Computed values

reduced-density amorphous InGaZnO4 (ρ = 5.24 g cm⁻³), O atom (bonded to 3 In and 1 Ga; to 2 In and 1 Ga without the defect; 3.25 Å from the defect) at an O vacancy (charge +2; the missing O was bonded to 1 In, 1 Ga and 1 Zn; nearest metals In at 2.2 Å, Zn at 2.7 Å, Ga at 2.8 Å, Zn at 3.0 Å and Zn at 3.2 Å) / HSE06 on r2SCAN geometries (remark: such values missed their lab check; a learned potential made the glass) / ¹⁷O quadrupole coupling constant (C_Q): 1.72 MHz
a-GaZnO (Ga:Zn = 5:1), O atom (bonded to 2 Ga and 1 Zn at 1.83 to 1.96 Å), defect-free quenched configuration #1 / r2SCAN with semicore states (remark: such values missed their lab check; a learned potential made the glass) / ¹⁷O quadrupole coupling constant (C_Q): 4.86 MHz
amorphous oxide with a metal composition of In:Ga:Zn = 1:2:1, O atom (bonded to 1 In and 2 Ga; 2.78 Å from the defect) at interstitial H (charge -1; as H on metal; nearest metals Zn at 1.8 Å, In at 1.9 Å, Zn at 2.8 Å, Ga at 3.0 Å and Zn at 3.2 Å) / HSE06 on r2SCAN geometries (remark: such values missed their lab check; a learned potential made the glass; usually not the lowest form at this charge; includes a lasting rearrangement of the glass) / ¹⁷O quadrupole coupling constant (C_Q): 3.98 MHz
amorphous oxide with a metal composition of In:Ga:Zn = 1:1:4, O atom (bonded to 1 In and 3 Zn; 3.97 Å from the defect) at an O vacancy holding one H (charge -1; as H on metal; the missing O was bonded to 2 Ga and 1 Zn; nearest metals Ga at 1.8 Å, Zn at 1.9 Å, Ga at 2.7 Å, Ga at 3.1 Å and Ga at 3.4 Å) / HSE06 on r2SCAN geometries (remark: such values missed their lab check; a learned potential made the glass; it may ionize in a larger cell; metals trap two of the electrons, and in HSE06 such forms are almost never as stable as charge +1) / ¹⁷O quadrupole coupling constant (C_Q): 2.93 MHz
amorphous oxide with a metal composition of In:Ga:Zn = 1:3:2, O atom (bonded to 1 In, 1 Ga and 2 Zn; 2.79 Å from the defect) at an O vacancy holding one H (charge -1; as H on metal; the missing O was bonded to 1 In, 1 Ga and 1 Zn; nearest metals Zn at 1.5 Å, Ga at 1.6 Å, In at 2.4 Å, Ga at 3.1 Å and Zn at 3.3 Å) / LAK on r2SCAN geometries (remark: such values missed their lab check; a learned potential made the glass; the structure isn't a minimum in HSE06; metals trap two of the electrons, and in HSE06 such forms are almost never as stable as charge +1) / ¹⁷O quadrupole coupling constant (C_Q): 1.51 MHz
amorphous oxide with a metal composition of In:Ga:Zn = 1:3:6, O atom (bonded to 1 In, 1 Ga and 2 Zn; 2.63 Å from the defect) at an O vacancy (charge +2; the missing O was bonded to 1 In, 2 Ga and 1 Zn; nearest metals Zn at 2.3 Å, In at 2.6 Å, Ga at 2.8 Å, Ga at 2.9 Å and Ga at 3.1 Å) / LAK on r2SCAN geometries (remark: such values missed their lab check; a learned potential made the glass) / ¹⁷O quadrupole coupling constant (C_Q): -3.38 MHz
amorphous oxide with a metal composition of In:Ga:Zn = 2:1:1, O atom (bonded to 2 In and 1 Ga; 2.35 Å from the defect) at an O vacancy holding two H (charge +2; as one H on metal and a hydroxyl; the missing O was bonded to 1 In, 1 Ga and 2 Zn; nearest metals In at 1.8 Å, Zn at 2.0 Å, Zn at 2.2 Å, Ga at 2.4 Å and Zn at 3.6 Å) / r2SCAN (remark: such values missed their lab check; a learned potential made the glass) / ¹⁷O quadrupole coupling constant (C_Q): -5.22 MHz / quadrupole asymmetry parameter η: 0.81